Relaxed structures from a DFT study of the gas-phase addition CrO2Cl2 + CH3OH → Cr(OHCH2O)(OH)Cl2

They can include metastable forms and fragments. Learned potentials proposed many of the starting structures.

A free molecule (1 C, 2 Cl, 1 Cr, 4 H and 3 O atoms, triplet), relaxed in ωB97X-D3(BJ):
11
pbc="F F F"
Cr -0.826 0.086 0.463
Cl -2.95 0.417 0.202
Cl -0.412 1.563 1.981
O -0.908 -1.584 0.914
H -1.82 -1.917 0.938
O -0.28 0.438 -1.171
C 1.092 0.182 -1.124
H 1.348 -0.696 -1.736
H 1.669 1.067 -1.437
O 1.363 -0.159 0.247
H 1.724 0.603 0.723
